Simulation summary

| Formula | Symmetry | Case | Theory | Remark | Result | experiment |
|---|---|---|---|---|---|---|
| Na5Li3HfO6 | R3 | - | SevenNet-0 (machine-learned potential) | - | ΔHf -1.9 eV per atom | - |
| Sn3Si5C4Ge4 | P3m1 | neutral Sn vacancy (next to 3 C), 48-atom cell | DFT-PBEsol | - | electronic density of states near the Fermi level (within about 0.4 eV) 0.216 states/eV per atom | - |
| ordered Hf0.5Ti0.5N | P-6m2, No. 187 | - | PET-OMAD-S (machine-learned potential) | - | shear modulus (VRH average) 149.0 GPa; VRH Young's modulus 371.2 GPa; C11 466.8 GPa; C12 153.8 GPa; C13 106.2 GPa; C33 520.1 GPa | - |
| HfCoNiSi2 | C2/m, No. 12 | (010) face, slab thickness = 3.7 Å | MACE-MPA-0 (machine-learned potential) | - | surface energy σ 2.2 J/m^2 | - |
| layered lithium cobalt dioxide | - | neutral Li_i, supercell size: 28 atoms | WC | doubtful: the moment doesn't fit the electron count, so bands are partly filled on this k-mesh | net μ_spin per cell 0.826 Bohr magnetons; largest atomic spin magnetic moment 0.142 Bohr magnetons | - |
| ScTaFe2 | Fm-3m | - | PET-OMat-S (machine-learned potential) | - | V/N 14 Å^3/atom | - |
| ordered MoSSe0.5Te0.5 | Pm, No. 6 | - | SevenNet-0+D3(BJ) (machine-learned potential) | without LO-TO splitting | highest phonon wavenumber at q = 0 (without LO–TO splitting) 400 cm⁻¹ | - |
| zinc blende copper monoiodide | - | - | DFT (LDA) | - | calculated bandgap 1.1 eV | band gap = 3.1 eV (approximate value) |
| indium gallium zinc oxide | R3m, No. 160 | (11-20) face, slab thickness = 8.2 Å | vdW-DF-cx | - | calculated direct band gap 1.461 eV | bulk InGaZnO4 (R-3m): band gap = 3.5 eV (single crystal) |
| B4PN3 | P-43m | - | DFT-PBE | - | bulk elastic modulus 278 GPa | - |
| SrPd2AsP | I4mm, No. 107 | neutral Sr_i, supercell size: 25 atoms | DFT-PBEsol | - | electronic density of states near the Fermi level (within about 0.4 eV) 0.335 states/eV per atom | - |
| Ti3Ta3Ru4Cu2 | P-3m1 | - | PET-OMAD-S (machine-learned potential) | - | ΔHf -0.3 eV per atom | - |
| Si3CO8 | C2, No. 5 | - | MACE-MPA-0 (machine-learned potential) | - | polycrystalline shear wave velocity 4.382 km/s; Debye temperature (elastic) 612.6 K | - |
| ordered ZrSnS2.5Se1.5 | Pm, No. 6 | 2D sheet, 2-layer slab | PBE+D3(BJ) | - | cleavage energy 0.4 J/m^2 | - |
| Bi2Sb4Se6Te3 | C2/m | sheet, 1 layer | PET-OMat-S+D3(BJ) (machine-learned potential) | - | cleavage energy 0.4 J/m^2 | - |
| ordered Ga0.6Al0.4As0.2Sb0.8 | Imm2, No. 44 | - | DFT-PBEsol | doubtful: the gap is so narrow that the bands may be inverted | harmonic average of the effective mass of holes over crystal directions 0.070 mₑ | - |